Simulation summary

Q: What does r2SCAN give for VWC2 (space group P4/mmm, no. 123)?
A: The density is 11.00 g/cm³, the mean distance to the nearest neighbour is 2.130 Å and the mean distance from C to its 2 nearest neighbours is 2.130 Å.

Q: What does optB88-vdW give for a sheet of TaWS3Te (space group Cm) (2 layers) (remark: doubtful)?
A: The work function is 5.73 eV.

Task: estimate the SevenNet-l3i5 (machine-learned potential) result for ScPd7Ge2 (space group I4/mmm).
Answer: shear modulus (Hill average) 36.46 GPa, Young's modulus (Hill average) 100.1 GPa, elastic constant C11 170.8 GPa, elastic constant C12 110.0 GPa, elastic constant C13 112.5 GPa and elastic constant C33 164.1 GPa

Task: estimate the r2SCAN result for a neutral vacancy on the Ti sublattice (site 2 of 2) in Ti3GeO8 (space group Cmmm, no. 65) (periodic cell with 24 atoms).
Answer: mean outward shift of the defect site's first shell of neighbours 0.148 Å and largest shift of a host atom 0.204 Å

Q: What does HSE06 give for the Ba2ZnSn (010) surface (space group P21/m, no. 11) (12.0 Å thick layer)?
A: The calculated band gap is 0.25 eV.

Task: estimate the HSE06 result for the Ag2In (010) surface (space group Pnma, no. 62) (8.4 Å thick layer) (remark: doubtful: it includes the strain energy of another functional's geometry).
Answer: surface energy 0.76 J/m2

Q: What does PBEsol give for KCd2Zn2As3 (space group R-3m, no. 166)?
A: The energy of formation is -0.22 eV/atom.

Task: estimate the OFR2 result for Nb substituting for Hf in Hf2TiNi (space group P4/mmm) (1 in 16).
Answer: density of states within about 0.4 eV of the Fermi level 1.041 states/eV per atom

Task: estimate the BEEF-vdW result for a Br dopant on a S site (next to 3 Hf and 3 Zr) in HfZr3C2S2 (space group P3m1, no. 156) (substitution level 1/8).
Answer: density of states within about 0.4 eV of the Fermi level 0.275 states/eV per atom

Q: What does r2SCAN give for the (001) surface of Cr2Hf2C3 (space group C2/m) (14.5 Å film) (remark: doubtful)?
A: The net moment is 0.21 μB/atom.

Q: What does r2SCAN+SOC give for HfMo2N3 (space group P6322, no. 182) (remark: doubtful: it includes the strain energy of another functional's geometry)?
A: The energy of formation is -0.87 eV/atom.

Q: What does LDA give for neutral antisite Cd on the Sn sublattice (site 2 of 2) in CdSn3Se4 (space group R-3m, no. 166) (periodic cell with 32 atoms)?
A: The calculated gap between filled and empty levels is 0.000 eV.

Task: estimate the r2SCAN result for the Zr8Au (100) surface (space group I4/mmm, no. 139) (9.6 Å thick layer).
Answer: work function 3.42 eV

Task: estimate the r2SCAN result for SnGeSeTe (space group R3m, no. 160).
Answer: volume 28.2 Å³/atom

Task: estimate the HSE06 result for the HgZn4SeTe4 (010) surface (space group Cm, no. 8) (6.4 Å thick layer).
Answer: ionization energy 5.78 eV

Task: estimate the DSH result for a neutral vacancy on the Ga sublattice (next to 1 In and 3 Se) in InGa2TeSe2 (space group P3m1, no. 156) (periodic cell with 48 atoms) (remark: doubtful).
Answer: calculated widest gap near the Fermi level 0.684 eV and net spin moment of the cell 1 μB

Q: What does r2SCAN give for a neutral vacancy on the Ir sublattice in Ca3Ir2Ga (space group R-3c, no. 167) (periodic cell with 24 atoms)?
A: The density of states within about 0.4 eV of the Fermi level is 0.523 states/eV per atom.

Q: What does BLYP give for the LaBiO4 (001) surface (space group C2/c, no. 15) (10.3 Å thick layer)?
A: The electron affinity is 4.58 eV.

Task: estimate the LDA result for Al2PAs (space group R-3m, no. 166).
Answer: density of states within about 0.2 eV of the Fermi level 0.332 states/eV per atom

Q: What does r2SCAN give for the (11-20) surface of La2PdNiSb2 (space group P-6m2) (6.7 Å film)?
A: The mean distance to the nearest neighbour is 2.729 Å, the distance between the film's outermost nuclei is 5.073 Å and the shortest distance between two atoms is 2.461 Å.

Task: estimate the SOGGA result for the Y2AuAg3 (110) surface (space group P4mm, no. 99) (10.4 Å thick layer) (remark: doubtful).
Answer: density of states within about 0.2 eV of the Fermi level 0.614 states/eV per atom

Task: estimate the PBEsol result for the Co2AgCu2Al5 (010) surface (space group Cm, no. 8) (8.0 Å thick layer).
Answer: surface energy 1.69 J/m2

Task: estimate the PBEsol result for Re substituting for Ag in chalcopyrite AgGaSe2 (space group I-42d) (12.5% Re).
Answer: calculated gap between filled and empty levels 0.000 eV

Task: estimate the PBEsol result for Hf3Ru2Pd (space group P4/mmm).
Answer: volume 16.9 Å³/atom

Q: What does HSE06 give for the (010) surface of Ba2SbSnP (space group P21/m) (4.6 Å film)?
A: The surface energy is 0.45 J/m2.

Task: estimate the r2SCAN result for the (110) surface of MnNi2Al3 (space group P4/mmm) (4.0 Å film) (remark: doubtful: it includes the strain energy of another functional's geometry).
Answer: surface energy 1.74 J/m2

Q: What does r2SCAN+D3(BJ) give for a neutral vacancy on the O sublattice (site 1 of 3) in Sn2O3 (space group C2/m, no. 12) (O-rich environment, 30 atoms per supercell) (remark: doubtful)?
A: The defect formation energy is 4.34 eV.

Q: What does HSE06 give for the (11-20) surface of HfAuIn (space group P-6m2) (7.0 Å film)?
A: The work function is 4.33 eV.

Task: estimate the PET-OMat-S (machine-learned potential) result for Ti substituting for Pd in Pd2B (space group Pnnm) (1 in 16).
Answer: substitution energy 0.39 eV

Q: What does HSE12s give for the CoAg2Cu3 (10-10) surface (space group P-3m1, no. 164) (9.2 Å thick layer) (remark: doubtful: it includes the strain energy of another functional's geometry)?
A: The surface energy is 1.00 J/m2.

Task: estimate the SevenNet-l3i5 (machine-learned potential) result for the Li2SiO3 (110) surface (space group Cmc21, no. 36) (4.7 Å thick layer).
Answer: surface energy 0.92 J/m2

Q: What does PBEsol give for As substituting for S in Rb2NiS2 (space group Immm) (6.25% As)?
A: The calculated gap between filled and empty levels is 0.065 eV.